First-principles data

Within r2SCAN+rVV10, orthorhombic ZrO2(110) grown on tetragonal AlInP2(100) [zincblende (110)] is found to have a work of interfacial separation of 1.44 J m-2, a minimum interfacial distance of 1.73 Å and an interfacial dipole shift of -1.32 eV.
Within r2SCAN+rVV10 with HSE06 band edges, Sb(0001)/ML SnO (remark: this method failed a lab check: a barrier's change between two contacts, against spectra) is found to have a Schottky barrier height for electrons of 1.78 eV and a Schottky barrier height for holes of 2.21 eV.